Simulation summary

Formula  Space group  System  Functional  Remark  Result
ScPd2Ga(10-10) surface  P63/mmc  film thickness 3.7 Å  optB88-vdW  doubtful: it includes the strain energy of another functional's geometry  surface energy 1.77 J m⁻²
NaCaCoH6(110) surface  F-43m  film thickness 4.9 Å  r2SCAN  -  surface energy 0.62 J m⁻²
TiNbPdZn  P4mm  -  r2SCAN+D3(BJ)  -  density of states N(E) averaged over approximately E_F ± 0.2 eV 0.754 states/eV per atom; average Fermi velocity 2.606 10⁵ m/s
rutile VO2  P42/mnm  Mo substituting for V, 1 in 8  r2SCAN  -  ΔE_sub 1.36 eV